Simulation summary

As measured, unstrained CoSi (P213) has a density of 6.56 g/cm³ (300 K). r²SCAN predicts that B20 CoSi (under biaxial strain of +3% in the (110) plane) has a density ρ of 6.606 g/cm3, an average nearest-neighbour interatomic distance of 2.299 Å, a shortest Co nearest-neighbour distance of 2.287 Å, a longest center-to-vertex distance in the Co coordination polyhedron of 2.787 Å and a strain along the (110) plane normal of -2.059 %. r²SCAN gives monoclinic Cu2SiS3 in Cc a mean atomic volume of 17 Å3/atom.